{"compound": "Ga0.622Al0.378Sb", "space_group": "F-43m", "system": "random alloy", "method": "r²SCAN+rVV10", "mixing energy [meV/atom]": 3.4, "interaction parameter [eV per shared site]": 0.029, "density [g/cm³]": 5.07, "volume above Vegard's law [%]": 0.1}
{"compound": "Ba0.095Pb0.905TiO3", "space_group": "P4mm", "system": "random alloy", "method": "r2SCAN", "mixing energy [meV/atom]": 1.3, "interaction parameter [eV per shared site]": 0.073, "density [g/cm³]": 7.45, "volume above Vegard's law [%]": -0.1}
{"compound": "Ti3Al0.75Ge0.25C2", "space_group": "P6_3/mmc", "system": "random solid solution", "method": "r2SCAN", "mixing energy [meV/atom]": -3.6, "interaction parameter [eV per shared site]": -0.115, "density [g/cm³]": 4.54, "volume above Vegard's law [%]": -0.1}
{"compound": "Pt0.75Sc2.25In", "space_group": "Pm-3m", "system": "random solid solution", "method": "r2SCAN", "remark": "The cell didn't keep the structure that is given, since its atoms moved up to 2.8 Å from their sites and it was strained by 13%, so its values are those of a distorted form", "mixing energy [meV/atom]": -296.1, "interaction parameter [eV per shared site]": -2.106, "net spin moment [μB/atom]": 0.02, "density [g/cm³]": 6.90, "volume above Vegard's law [%]": 5.1}
{"compound": "Zn0.875Cu0.125WO4", "space_group": "P2/c", "system": "random solid solution", "method": "r2SCAN", "mixing energy [meV/atom]": 2.8, "interaction parameter [eV per shared site]": 0.156, "net spin moment [μB/atom]": 0.00, "density [g/cm³]": 7.91, "volume above Vegard's law [%]": -0.3}
{"compound": "ScNb0.5Ta0.5O4", "space_group": "P2/c", "system": "random solid solution", "method": "r2SCAN", "mixing energy [meV/atom]": 0.0, "interaction parameter [eV per shared site]": 0.000, "density [g/cm³]": 5.85, "volume above Vegard's law [%]": 0.0}
{"compound": "AlN0.967Sb0.033", "space_group": "P63mc", "system": "random alloy", "method": "r2SCAN", "mixing energy [meV/atom]": 103.8, "interaction parameter [eV per shared site]": 6.441, "density [g/cm³]": 3.42, "volume above Vegard's law [%]": -0.2}
{"compound": "CuAl0.875Ga0.125S2", "space_group": "I-42d", "system": "random solid solution", "method": "r2SCAN", "mixing energy [meV/atom]": 0.3, "interaction parameter [eV per shared site]": 0.011, "density [g/cm³]": 3.61, "volume above Vegard's law [%]": 0.0}
{"compound": "Cu2Cd0.333Zn0.667GeSe4", "space_group": "I-42m", "system": "random solid solution", "method": "r2SCAN", "mixing energy [meV/atom]": 1.6, "interaction parameter [eV per shared site]": 0.056, "density [g/cm³]": 5.58, "volume above Vegard's law [%]": 0.0}
{"compound": "Cu2Cd0.9Zn0.1GeTe4", "space_group": "I-42m", "system": "random solid solution", "method": "r²SCAN+rVV10", "mixing energy [meV/atom]": 0.4, "interaction parameter [eV per shared site]": 0.038, "density [g/cm³]": 6.05, "volume above Vegard's law [%]": 0.0}
{"compound": "Cu2HgGe0.733Sn0.267S4", "space_group": "I-42m", "system": "random solid solution", "method": "r2SCAN", "mixing energy [meV/atom]": 2.2, "interaction parameter [eV per shared site]": 0.089, "density [g/cm³]": 5.54, "volume above Vegard's law [%]": 0.0}
{"compound": "ZnTeSe (51.1% Se)", "space_group": "F-43m", "system": "random solid solution", "method": "r²SCAN+rVV10", "mixing energy [meV/atom]": 19.3, "interaction parameter [eV per shared site]": 0.155, "density [g/cm³]": 5.56, "volume above Vegard's law [%]": -0.1}